Simulation summary

compound & system & method & remark & result \\
\hline
amorphous InGaZnO4 with 6.9 OH per nm² & band of the Si-H stretch of SiH2 bonded to two O (the higher in wavenumber of 2 such; one mode per cell) at the reacting site after the step O-H* + O-SiH3* → (O)2SiH2* + H2 (earlier: SiH3(NiPr2) binds at O-H and loses NiPr2 as HNiPr2), 1.2 nm² cell & DFT-PBEsol & one small patch, and a learned potential made the glass; the product may have lower forms & average length of the bonds undergoing the stretching vibration 1.498 Å \\
hydroxylated α-cristobalite SiO$_{2}$(101) (single silanols, 4.9 OH/nm²) & band of the O-H stretch of hydrogen-bonded OH bonded to Si (one mode per cell) at the reacting site before the step Zn-O-H* + Hf(NMe2)4 → Zn-O-Hf(NMe2)3* + HNMe2 (earlier: ZnMe2 binds at O-H and loses Me as CH4, then H2O replaces the grafted group's Me with OH, releasing CH4), simulation cell of 1.6 nm² & rev-vdW-DF2 & - & average length of the bonds undergoing the stretching vibration 1.013 Å \\
clean α-Al$_{2}$O$_{3}$(0001) surface & band of the antisymmetric Al-O stretch of O bonded to three Al and Mo (mixed with the Al-F stretch of F bonded to Al and Mo; the lower in wavenumber of 2 such; one mode per cell) at the reacting site after the step MoF6 → MoF5* + F*, simulation cell of 1.4 nm² & HSE06-D3(BJ) & the product may have lower forms & average length of the bonds undergoing the stretching vibration 1.857 Å \\
bare molybdenum (110) substrate & band of the antisymmetric Mo-O stretch of O bonded to C and three Mo (one mode per cell) at the reacting site before the step OMe* → H2C=O* + H* (earlier: OMe is adsorbed alone), simulation cell of 1.1 nm² & r²SCAN+rVV10 & - & average length of the bonds undergoing the stretching vibration 2.211 Å; Cartesian interatomic force constant along the bond 4.2 eV/Å²; relative contribution of the named vibration to the band 70 % \\
Si(111), with one OH on each top Si atom & band of the O-H stretch of weakly hydrogen-bonded OH bonded to Si (one mode per cell) at the reacting site after the step O-H* + HfCl4 → O-HfCl3* + HCl, 1.2 nm² cell & r²SCAN+rVV10 & an idealized termination; the product may have lower forms & average length of the bonds undergoing the stretching vibration 0.972 Å; Cartesian interatomic force constant along the bond 44.9 eV/Å²; HB length (H...Cl) 2.36 Å \\
bare ruthenium (0001) substrate & band of the C-C stretch of CH bonded to two C and Ru (mixed with the bend of CH bonded to two C and Ru; the 5th highest in wavenumber of 5 such; one mode per cell) at the reacting site after the step RuCp2 → Ru(C5H5)* + C5H5*, simulation cell of 1.0 nm² & rev-vdW-DF2 & the product may have lower forms & average length of the bonds undergoing the stretching vibration 1.473 Å \\
amorphous Si$_{3}$N$_{4}$ with 4.3 NH$_{2}$/nm² and 4.3 NH/nm² & band of the symmetric N-H stretch of NH2 bonded to Si (2 modes per cell) at the reacting site before the step N-H* + HfCl4 → N-HfCl3* + HCl, simulation cell of 1.2 nm² & rev-vdW-DF2 & one small patch, and a learned potential made the glass & average length of the bonds undergoing the stretching vibration 1.022 Å \\
Si$_{0.5}$Ge$_{0.5}$(100) with OH on the Si atom and H on the Ge atom of every dimer, alternating sides along the row & band of the C-H stretch of CH3 bonded to N (one mode per cell) at the reacting site after the step O-H* + Hf(NMe2)4 → O-Hf(NMe2)3* + HNMe2, simulation cell of 1.2 nm² & r²SCAN+rVV10 & one random arrangement of the alloy; the product may have lower forms & average length of the bonds undergoing the stretching vibration 1.101 Å; Cartesian interatomic force constant along the bond 27.6 eV/Å² \\
hydroxylated monoclinic HfO2(-111), with 2.3 terminal OH and 2.3 bridging OH per nm² & band of the O-H stretch of OH bonded to Hf (one mode per cell) at the reacting site before the step O-H* + ZrCl4 → O-ZrCl3* + HCl, 1.3 nm² cell & r²SCAN+rVV10 & - & average length of the bonds undergoing the stretching vibration 0.961 Å; Cartesian interatomic force constant along the bond 49.7 eV/Å² \\
bare GaAs(110) & band of the antisymmetric C-H stretch of CH3 bonded to N (the higher in wavenumber of 2 such; 2 modes per cell) at the reacting site after the step SiMe3(NMe2) → SiMe3* + NMe2*, 1.4 nm² cell & rev-vdW-DF2 & the product may have lower forms & average length of the bonds undergoing the stretching vibration 1.103 Å \\
bare W(110) & band of the symmetric W-C stretch of C bonded to Mo, O and three W (mixed with the skeletal bend at C bonded to Mo, O and three W; the higher in wavenumber of 2 such; one mode per cell) at the reacting site after the step Mo(CO)6 → Mo(CO)5* + CO*, 1.1 nm² cell & rev-vdW-DF2 & the product may have lower forms & average length of the bonds undergoing the stretching vibration 2.215 Å \\
clean Si0.25Ge0.75(001)-2×1 & band of the antisymmetric C-H stretch of CH3 bonded to Si (2 modes per cell) at the reacting site after the step SiH3CH3(g) → SiH2CH3* + H* (at the two atoms of one dimer (bare Si and bare Si)), 2.5 nm² cell & rev-vdW-DF2 & the product may have lower forms & average length of the bonds undergoing the stretching vibration 1.102 Å \\
bare iridium (111) substrate & band of the symmetric C-H stretch of CH2 bonded to C and Ir (mixed with the antisymmetric C-H stretch of CH3 bonded to C; one mode per cell) at the reacting site after the step ZnEt2 → ZnEt* + Et*, simulation cell of 1.0 nm² & r²SCAN+rVV10 & the product may have lower forms & average length of the bonds undergoing the stretching vibration 1.095 Å \\
OH-terminated 4H-SiC(0001) (one OH per surface Si atom) & band of the Si-O stretch of OH bonded to Si (the lower in wavenumber of 2 such; 10 modes per cell) at the reacting site before the step O-H* + HfCl4 → O-HfCl3* + HCl, simulation cell of 1.0 nm² & DFT-PBEsol & an idealized termination & average length of the bonds undergoing the stretching vibration 1.665 Å \\